Simulation summary

Q: What does HSE06-D3(BJ)//r2SCAN+rVV10 give for the reaction OH* + OctPO3H2 → C8H18O3P* + H2O (OctPO3H2 = octylphosphonic acid) on a-SiO2 slab with 4.1 surface OH per nm² (2.90 nm² surface unit cell) (remark: r2SCAN+rVV10 missed its lab check on barriers; one patch of a glass that a learned potential made; the slab has a lower form)?
A: The Ea from the adsorbed state is 1.13 eV and the apparent activation energy relative to the separated reactants is -0.79 eV.

Q: What does DFT (r2SCAN) give for an O atom (bonded to 2 Ga and 1 Zn; to 2 Ga and 2 Zn without the defect; 3.58 Å from the defect) at an O vacancy (charge +2; the missing O was bonded to 1 In, 1 Ga and 1 Zn; nearest metals Zn at 2.1 Å, In at 2.5 Å, Ga at 3.0 Å, Ga at 3.1 Å and Ga at 3.5 Å) in amorphous InGaZnO4 generated with a cooling rate of 270 K/ps (remark: such values missed their lab check; a learned potential made the glass)?
A: The electric quadrupole coupling constant C_Q of the O-17 nucleus is -3.17 MHz and the quadrupolar asymmetry parameter ηQ is 0.85.

Q: What does ωB97M-V/SMD//B3LYP-D4 give for Si-N hydrolysis in Si(NH2)3-NHSiH3 (SiN cluster model, aqueous, ethylenediamine-assisted) (3 additional explicit water molecules, 1 M etchant, associative mechanism) (remark: this method missed its lab check; probably overstates the barrier, as another protonated group would leave first; ωB97M-V's Si-N barriers are far below those from measured etch rates)?
A: The Gibbs free energy barrier at 25 °C (largest rise from the reactants or any preceding minimum) is 69.5 kJ/mol, the decadic logarithm of the Eyring–Polanyi rate per bond in s⁻¹ at 25 °C with etchant at 1 mol dm⁻³ is 0.6 and the log_10 of the second-order transition-state theory rate constant per bond in M⁻¹ s⁻¹ (25 °C, dilute limit) is 1.3.

Task: estimate the r2SCAN-D4/SMD//B3LYP-D4 result for Si–N bond scission by aqueous HF in the presence of H3O⁺ for the SiH(NH2)2–NHSiH3 cluster model of H-rich SiN_x or polysilazane (associative reaction path, 1 M etchant as a preformed complex, 3 added explicit waters) (remark: this method missed its lab check; probably overstates the barrier, as another protonated group would leave first; ωB97M-V's Si-N barriers are far below those from measured etch rates).
Answer: Gibbs free energy barrier at 25 °C (largest rise from the reactants or any preceding minimum) 19.3 kJ/mol and log10 k (Eyring, per bond, k in s⁻¹, 25 °C, 1 M preassociated etchant) 9.4

Q: What does harmonic transition-state theory on optB88-vdW//rev-vdW-DF2 give for the elementary step BF3* + * → BF2* + F* on Ir(211) (remark: the same calculation in rev-vdW-DF2 missed its lab check on barriers)?
A: The log10(k1/s⁻¹), forward step, T = 200 °C is 7.8, the log10(k1/s⁻¹), forward step, T = 300 °C is 8.4, the log10(k1/s⁻¹), forward step, T = 400 °C is 8.9, the log10 of the backward rate constant in site⁻¹ s⁻¹ at 300 °C and unit coverages is 9.9 and the log10 of the probability of reaction per surface impingement from the gas at 300 °C is -3.7.

Q: What does r2SCAN-D4/SMD//B3LYP-D4 with no outer waters give for the aqueous conversion of [TiOF2(OH)2]²⁻ (distorted square pyramidal, singlet) to [TiF2(OH)4]²⁻ (octahedral, singlet) (equation balanced using liquid H2O) (remark: not checked against measurements)?
A: The standard Gibbs free energy change at 25 °C is 13.3 kJ/mol.

Q: What does HSE06 on r2SCAN geometries give for a Zn atom (neighbours O at 1.96, 2.00, 2.07 and 2.16 Å; H at 1.72 Å; nearest metal Zn at 2.81 Å; 1.72 Å from the defect) at interstitial H (charge -1; as H on metal; nearest metals Zn at 1.7 Å, Zn at 1.8 Å, In at 2.1 Å, In at 3.1 Å and In at 3.3 Å) in a-InGaZnO (In:Ga:Zn = 2:1:1) (remark: such values missed their lab check; a learned potential made the glass; usually not the lowest form at this charge)?
A: The ⁶⁷Zn quadrupolar coupling constant C_Q is 17.5 MHz and the quadrupolar asymmetry parameter ηQ is 0.59.

Q: What does ωB97X-D3(BJ) give for gaseous YMeCl2⁻ (doublet, anion of: dichloro(methyl)yttrium)?
A: The R_Y–C is 2.363 Å, the Y–Cl distance (center to ligand) is 2.519 Å, the smallest ∠(C–Y–Cl) is 108 degrees, the maximum C-Y-Cl angle is 109 degrees and the θ(Cl–Y–Cl) is 115 degrees.

Q: What does HSE06 on r2SCAN geometries give for a Zn atom (neighbours O at 1.88, 1.91, 2.09 and 2.18 Å; nearest metal Ga at 2.90 Å; 5.64 Å from the defect) at an O vacancy holding one H (charge 0; as H on metal; the missing O was bonded to 1 In and 2 Ga; nearest metals In at 2.0 Å, Zn at 2.2 Å, In at 3.1 Å, Ga at 3.2 Å and Ga at 3.2 Å) in a-InGaZnO (In:Ga:Zn = 2:3:1) (remark: a learned potential made the glass; this form is never the stable one in HSE06)?
A: The site-projected s spin magnetisation (PAW sphere) is 0.008 electrons, the p component of the local spin magnetization in the PAW sphere is 0.021 electrons and the d contribution to the atomic spin moment inside the PAW sphere is 0.025 electrons.

Q: What does RPBE-D3//r2SCAN+rVV10 give for CF3COOH-adsorbed hydroxylated m-HfO2 (-111) surface, 2.3 bridging and 2.3 terminal OH groups/nm² (molecular adsorption, coverage 0.76 nm⁻²) (remark: not checked against measurements; at best metastable, as a reacted form is lower in r2SCAN+rVV10; a bond of the surface opens)?
A: The adsorption energy E_ads (negative = exothermic) is -1.01 eV.

Task: estimate the ωB97M-V/SMD//B3LYP-D4 result for the aqueous cleavage of the Si-O bond of SiF3-OSO2OH (a cluster model of SiO2 in sulfuric acid) by water (3 additional explicit water molecules, pure water, associative mechanism) (remark: this method missed its lab check).
Answer: ΔE_elec of the product complex vs. separated reactants -126.2 kJ/mol

Q: What does transition-state theory on optB88-vdW//r2SCAN+rVV10 give for the reaction GaMe3 → GaMe2* + Me* (GaMe3 = trimethylgallium) at a full inhibitor layer of aniline (bound by aniline → C6H6N* + ½ H2; 2.6 per nm²), less one molecule per cell, on clean Mo(110) surface (cell footprint 1.54 nm², gas pressure set to 10 Pa) (remark: not checked against measurements; from a constrained structure, not a true saddle; with estimated vibrations)?
A: The log10 of the surface reaction rate constant relative to the adsorbed state, k in s⁻¹, T = 250 °C is 13.0.

Q: What does PBEsol (partly with r2SCAN force constants) + T-matrix and Boltzmann transport give for C on As's site in cubic BAs (F-43m) (charge -1, no free-carrier scattering) (remark: the same calculation in r2SCAN missed its lab check on dopants that give free carriers; from a small supercell, whose images affect the defect strongly)?
A: The lattice thermal conductivity (LTC) with 1 × 10^17 defects/cm^3 at room temperature is 1240 W/m·K, the lattice thermal conductivity at room temperature for a defect concentration of 1 × 10¹⁸ cm⁻³ is 1120 W/m·K, the lattice thermal conductivity at room temperature for a defect concentration of 1 × 10¹⁹ cm⁻³ is 634 W/m·K, the lattice thermal conductivity κL (300 K, 1e20 defects/cm³) is 212 W/m·K and the lattice thermal conductivity κL (300 K, 1e21 defects/cm³) is 78.8 W/m·K.

Q: What does HSE06 at r2SCAN's lattice give for an interstitial hydrogen atom paired with an arsenic substitutional (H(i)–As(C)) in carbon (Fd-3m) (defect charge 0, point group C3v)?
A: The H-As bond distance at the defect site is 1.434 Å.

Q: What does B3LYP-D4/C-PCM with no outer waters give for the [In(C2O4)3]³⁻ anion in water (distorted octahedral, singlet, ligand bound by 6 carboxyl O; ligand, in any protonation state: oxalate)?
A: The bond distance between the indium centre and the carboxyl O donor atom is 2.182 Å.

Q: What does r2SCAN+rVV10 give for TiCl4/H(1 ML, fcc)/Ru(0001) (molecular adsorption, coverage 0.99 nm⁻²)?
A: The adsorption-induced deformation energy of the surface is 0.00 eV, the adsorbate contribution to the deformation energy is 0.00 eV, the interaction energy between the deformed adsorbate and the deformed surface is -0.49 eV, the nonlocal vdW term of the adsorption energy is -0.39 eV, the ZPE change on adsorption is 0.01 eV and the largest harmonic wavenumber of the adsorbed species is 504 cm-1.

Task: estimate the DFT-PBEsol result for the band of the Si-C stretch of CH bonded to C and Si (mixed with the motion of the slab's own bonds; 2 modes per cell) at the reacting site after the step C2H2(g) → C2H2* (at the two atoms of one dimer (bare Si and bare Si)) on otherwise H-covered Si(001)-2×1 (2.4 nm² cell) (remark: not checked against measurements; the product may have lower forms; rough, from few k-points).
Answer: IIR per cell (in-plane, x + y) 41 km/mol

Task: estimate the PBEsol ΔSCF on r2SCAN+rVV10 geometries result for a C atom (bonded to 2 H, O and C) of intact adsorbed EtOH on clean Cu(111) surface (coverage 1.14 × 10¹⁴ cm⁻²) (remark: the hole is probably overscreened in this small cell).
Answer: C 1s binding energy (referenced to the Fermi level, calibrated to one measured line) 286.50 eV

Task: estimate the HSE06 on r2SCAN geometries result for Be-doped InP (F-43m, 6.25% of In sites substituted, 1.2×10²¹ cm⁻³) (periodic dopant array, charge state q = 0, cell fixed to the undoped r2SCAN+rVV10 lattice, no SOC) (remark: this method missed its lab check).
Answer: calculated ΔEg (undoped host, same hole density, jellium background) -0.009 eV, shift of the absorption edge to higher energy in the dopant-free host with the same number of holes in jellium 0.531 eV, m*h,opt of the undoped host at matched carrier density with jellium compensation 0.523 m_e and unscreened plasma energy Ep of the host crystal with the same hole density compensated by jellium instead of dopant ions 1.80 eV

Q: What does r2SCAN+rVV10 give for layered hexagonal GaN (layers constrained to be planar) co-doped with 2.08% Be on the cation sublattice and 2.08% O on the anion sublattice (fully relaxed Ga47BeN47O supercell, one special quasi-random structure)?
A: The effective coordination number (ECN) of Ga is 3.5, the average bond length of Ga is 1.930 Å, the effective coordination number (ECN) of Be is 3.0, the average bond length of Be is 1.712 Å, the effective coordination number (ECN) of N is 3.4 and the average bond length of N is 1.924 Å.

Q: What does PBEsol ΔSCF on r2SCAN+rVV10 geometries give for a surface Ti atom (bonded to 5 N, and to Cl of the adsorbate; level with the adsorbate-free surface's top heavy atom; one of 5 alike) beside the adsorbed product of the step MoCl5 → MoCl4* + Cl* on bare TiN(100) (coverage 0.86 per nm²) (remark: its lab check passed, but had no case like this; the product may have lower forms)?
A: The Ti 2p3/2 relative binding energy (substrate line set to zero) is 0.13 eV.

Q: What does LAK on r2SCAN geometries give for an In atom (bonded to 5 O; 2.86 Å from the defect) at interstitial H (charge +1; as a hydroxyl; nearest metals Zn at 2.4 Å, In at 2.5 Å, Zn at 2.6 Å, In at 2.6 Å and In at 2.7 Å) in In-Zn-O in the amorphous phase (In:Zn at. ratio 1:1) (remark: such values missed their lab check, which had only other elements; a learned potential made the glass)?
A: The ¹¹⁵In NMR quadrupolar coupling parameter C_Q is 101 MHz.

Q: What does harmonic transition-state theory on r2SCAN+rVV10//rev-vdW-DF2 give for the surface reaction RuCl4* + Al* → RuCl3* + AlCl* on the Al-terminated RuAl(100) surface (remark: the same calculation in rev-vdW-DF2 missed its lab check on barriers; the saddle is only one stage's, and another may be higher; DFT didn't follow the whole path)?
A: The log10(kf/s⁻¹) at 200 °C, per site at unit coverages is 7.1, the log10(kf/s⁻¹) at 300 °C, per site at unit coverages is 8.1 and the log10(kf/s⁻¹) at 400 °C, per site at unit coverages is 8.7.

Task: estimate the harmonic transition-state theory on RPBE//rev-vdW-DF2 result for decomposition of surface-bound CH2C to CH2* and a carbon adatom on Si-terminated C54 TiSi2 (111).
Answer: log10(k1/s⁻¹), forward step, T = 200 °C 0.0, log10(k1/s⁻¹), forward step, T = 300 °C 2.3 and log10(k1/s⁻¹), forward step, T = 400 °C 3.9